First-principles data

Calculations on Au2SbSe3 (P-3m1) with r²SCAN+rVV10 yield a volume of 21.5 Å³/atom.